Simulation summary

1. KLiMnCl6 [P312], neutral interstitial oxygen atom (O_i), 27-atom supercell: optPBE-vdW net spin moment of the cell 11 μB, largest spin moment on one atom 2.828 μB
2. alpha-tin monosulfide, cobalt substitutional on tin (Co_Sn), on 1 of 16 sublattice sites: SOGGA11 (remark: doubtful: the moment doesn't fit the electron count, so bands are partly filled on this k-mesh) net spin moment of the cell 2.867 μB, largest spin moment on one atom 2.188 μB
3. ordered InP0.375As0.625 [R3m], neutral phosphorus vacancy (V_P) (site 2 of 3), 48-atom supercell: r2SCAN+D4 (remark: doubtful) net spin moment of the cell 0.333 μB, largest spin moment on one atom 0.037 μB
4. Cr3GaHfSe8 [R3m], neutral selenium vacancy (V_Se) (next to 3 Cr), 26-atom supercell: r2SCAN meta-GGA (remark: doubtful: the moment doesn't fit the electron count, so bands are partly filled on this k-mesh) net spin moment of the cell 19.86 μB, largest spin moment on one atom 3.427 μB
5. Mg3In2Ge3N8 [P-4], Al substituting for Ge (site 2 of 2), 1 in 6: GGA-PBEsol net spin moment of the cell 1 μB, largest spin moment on one atom 0.092 μB
6. AgVF6 [C2/m], neutral silver vacancy (Vac_Ag), 32-atom supercell: mBEEF net spin moment of the cell 1 μB, largest spin moment on one atom 0.286 μB
7. B2 ruthenium aluminide, manganese substitutional on aluminum (Mn_Al), on 1 of 16 sublattice sites: TM (remark: doubtful) net spin moment of the cell 2.298 μB
8. ordered Ga1.5Al1.5BP4 [R3m], selenium substitutional on phosphorus (Se_P) (site 1 of 8), on 1 of 24 sublattice sites: r2SCAN+D3(BJ) (remark: doubtful: the k-mesh, or the interpolation on it, may be too coarse) net spin moment of the cell 0.250 μB, largest spin moment on one atom 0.049 μB
9. HfCrFeAl [F-43m], osmium substitutional on iron (Os_Fe), on 1 of 8 sublattice sites: r2SCAN+rVV10 (remark: doubtful) net spin moment of the cell 24 μB, largest spin moment on one atom 3.307 μB
10. ordered Hf0.75Ti0.25O2 [Pm], nitrogen substitutional on oxygen (N_O) (site 4 of 8), on 1 of 32 sublattice sites: r2SCAN+D3(BJ) net spin moment of the cell 1 μB, largest spin moment on one atom 0.681 μB
11. weberite Na2NiCrF7, neutral nickel-on-chromium antisite (Ni_Cr), 44-atom supercell: optPBE-vdW (remark: not the ground state) net spin moment of the cell 18 μB, largest spin moment on one atom 2.767 μB
12. scheelite lanthanum niobate, germanium substitutional on niobium (Ge_Nb), on 1 of 8 sublattice sites: r2SCAN meta-GGA net spin moment of the cell 1 μB, largest spin moment on one atom 0.147 μB